DFT results

crystal & space group & case & theory & remark & result \\
\hline
triclinic C$_{14}$H$_{16}$Cl$_2$N$_2$O$_6$ & P-1, #2 & (100) biaxial strain, ε = -2.4% & HSE06+D3(BJ) & - & theoretical direct gap E$_g$,dir 2.538 eV; directional harmonic mean hole mass ⟨1/m$_h$*⟩⁻¹ 4.327 m_e \\
tetragonal MgZrAu & P4/nmm, #129 & - & HSE06 & without LO-TO splitting & highest-frequency Γ mode without LO–TO splitting 257 cm^-1 \\